First-principles data

crystal, space group, system, method, remark, result
H interstitial in amorphous In-W-O (In:W = 5:1), -, mean over sites, HSE06 (relaxed in HSE06) + transition-state theory with r²SCAN prefactors, "a learned potential made the glass; not checked against measurements; leaves out hops that are too fast for the theory, which lowers the mean", "base-10 logarithm of the transition-state-theory rate (per second) of the lowest-barrier proton migration step to another O, q = +1, 250 °C 5.6; base-10 logarithm of the transition-state-theory rate (per second) of the lowest-barrier proton migration step to another O, q = +1, 400 °C 7.2"
amorphous In-Ga-Zn oxide (In:Ga:Zn = 4:1:1), -, "O atom (bonded to 2 In and 1 Zn at 2.00 to 2.11 Å), defect-free, quenched sample 6", HSE06 on r²SCAN geometries, such values missed their lab check; a learned potential made the glass, NQCC C_Q for ¹⁷O 3.70 MHz
c-BN, -, "cobalt on the boron site, charge 0, spin 1, about Cs symmetry, nucleus: N with 3 B at 1.51 to 1.53 Å and 1 Co at 1.79 Å, 1.79 Å from the atom with the most spin", DFT-HSE06, -, ¹⁴N HFC principal value A_ii (lowest in magnitude) 0.69 MHz; intermediate-magnitude principal value of the ¹⁴N hyperfine tensor 2.52 MHz; A(¹⁴N) principal value (largest in magnitude) 10.7 MHz; core-polarization contribution to the ¹⁴N isotropic hyperfine coupling constant -2.75 MHz
zinc-blende GaP, -, "osmium on the gallium site, charge 0, spin 1/2, about C3v symmetry, nucleus: Ga with 4 P at 2.36 to 2.40 Å, 3.82 Å from the atom with the most spin, mean of 6 alike", DD-PBE0 on HSE06 geometries, -, ∫(ρ↑ − ρ↓) dV over the atom's Voronoi cell 0.005 electrons
ordered Hf0.5Zr0.5O2, "Pc, monoclinic", "tantalum on the hafnium site next to lanthanum on the hafnium site, polar orthorhombic phase, Hf and Zr in alternate (001) planes, charge +1, spin 1/2, about C1 symmetry, nucleus: Zr with 7 O at 2.03 to 2.29 Å, 4.03 Å from the atom with the most spin", DFT-HSE06, "a lower, rearranged state exists; the isotropic part lacks core polarization", Zr-91 spin-dipolar hyperfine constant A_dip (A∥ = A_iso + 2A_dip) -5.39 MHz
beta-Si3N4, P63/m, "Mg on Si's site next to Ti on Si's site, charge -2", DFT-r2SCAN, such values missed their lab check, "initial-state chemical shift of the nitrogen 1s binding energy for one atom 3.0 Å from the centre of the defect, referenced to the perfect lattice -2.51 eV; initial-state N 1s ΔBE referenced to the defect-free host (1 atom, distance to defect center 3.2 Å, algebraic minimum over 2 nonequivalent sites at that distance) -2.56 eV; initial-state chemical shift of the nitrogen 1s binding energy, referenced to the perfect lattice, for the atom with the higher value of 2 distinct kinds lying 3.2 Å from the centre of the defect -1.43 eV; initial-state chemical shift of the silicon 2p binding energy for one atom 3.6 Å from the centre of the defect, referenced to the perfect lattice -0.83 eV; initial-state chemical shift of the silicon 2p binding energy for one atom 3.7 Å from the centre of the defect, referenced to the perfect lattice -1.36 eV; initial-state Si 2p ΔBE referenced to the defect-free host (1 atom, distance to defect center 3.9 Å, algebraic minimum over 2 nonequivalent sites at that distance) -1.46 eV"
"Si(111), with one OH on each top Si atom", -, "ordered monolayer of the aminosilane C22H49NSi (O-H* + R-SiMe2(NMe2) → O-SiMe2R* + HNMe2, R = octadecyl), 3.13 molecules per nm², 2 per cell", rev-vdW-DF2, this kind of calculation missed its lab check, "monolayer height, measured from the uncoated surface's highest atom to the molecules' highest atom with H omitted 15.2 Å"
"Si-C scission of SiF3-CH2Cl by F⁻ in water, modelling a low-k film before or after plasma exposure", -, "3 further explicit waters, etchant at 1 mol/L, associative path", DLPNO-CCSD(T)/CBS//B3LYP-D4 plus ωB97M-V/SMD solvation, this method missed its lab check, "free energy of intermediate 1 (adduct) at 25 °C with respect to the separated reactants -24.9 kJ/mol; ΔG(separated reactants → transition state 2) for forming the Si–O bond at 25 °C -7.0 kJ/mol; Gibbs free energy of the second intermediate (adduct) relative to the separated reactants at 25 °C -8.2 kJ/mol; TS3 Gibbs energy relative to the separated reactants at 25 °C (Si-C breaks, H transfers) 97.7 kJ/mol; ΔG(separated reactants → product complex) at 25 °C -130.9 kJ/mol"